DFT results

| crystal | space group | case | theory | remark | result |
|---|---|---|---|---|---|
| 4H-SiC | - | O_C-O_C associate, in its lowest form at each charge | DD-r2SCAN | not checked against measurements | lowest eigenvalue of the elastic dipole tensor in charge state +2, with the Fermi level at the VBM (positive for lattice expansion) -15.6 eV; second-largest principal value of the elastic dipole tensor Pij at q = +2 with the Fermi level at the valence band edge (positive sign for expansion) -5.5 eV; largest principal elastic dipole component, q = +2, Fermi level referenced to and set at the VBM (positive sign for lattice dilation) 25.9 eV |
| o-HfO2 | Pca2_1 | point defect Be_i, in the lowest form on its migration path | r²SCAN | not checked against measurements | lowest eigenvalue of the elastic dipole tensor in charge state +2, with the Fermi level at the VBM (positive for lattice expansion) -3.9 eV; second-largest principal value of the elastic dipole tensor Pij at q = +2 with the Fermi level at the valence band edge (positive sign for expansion) 6.3 eV; largest principal elastic dipole component, q = +2, Fermi level referenced to and set at the VBM (positive sign for lattice dilation) 14.6 eV |
| theta-Al2O3 | C2/m | vacancy of O next to a vacancy of O, in its lowest form at each charge | DD-r2SCAN | not checked against measurements | lowest eigenvalue of the elastic dipole tensor in charge state +2, with the Fermi level at the VBM (positive for lattice expansion) -2.1 eV; second-largest principal value of the elastic dipole tensor Pij at q = +2 with the Fermi level at the valence band edge (positive sign for expansion) 1.8 eV; largest principal elastic dipole component, q = +2, Fermi level referenced to and set at the VBM (positive sign for lattice dilation) 7.7 eV |
| InGaZnO4 | P2/m | point defect W_In, with its cations ordered, in its lowest form at each charge | DD-r2SCAN | the supercell may bias an open shell's anisotropy; not checked against measurements | lowest eigenvalue of the elastic dipole tensor in charge state +2, with the Fermi level at the VBM (positive for lattice expansion) -5.8 eV; second-largest principal value of the elastic dipole tensor Pij at q = +2 with the Fermi level at the valence band edge (positive sign for expansion) -1.3 eV; largest principal elastic dipole component, q = +2, Fermi level referenced to and set at the VBM (positive sign for lattice dilation) 9.3 eV |
| GaN | - | H_i-F_N associate, in its lowest form at each charge | r²SCAN | not checked against measurements | lowest eigenvalue of the elastic dipole tensor in charge state +1, with the Fermi level at the VBM (positive for lattice expansion) 7.3 eV; second-largest principal value of the elastic dipole tensor Pij at q = +1 with the Fermi level at the valence band edge (positive sign for expansion) 9.6 eV; largest principal elastic dipole component, q = +1, Fermi level referenced to and set at the VBM (positive sign for lattice dilation) 16.9 eV |
| AlN | - | point defect P_i, in the lowest form on its migration path | r²SCAN | not checked against measurements | lowest eigenvalue of the elastic dipole tensor in charge state -1, with the Fermi level at the VBM (positive for lattice expansion) 20.7 eV; second-largest principal value of the elastic dipole tensor Pij at q = -1 with the Fermi level at the valence band edge (positive sign for expansion) 33.1 eV; largest principal elastic dipole component, q = -1, Fermi level referenced to and set at the VBM (positive sign for lattice dilation) 33.8 eV |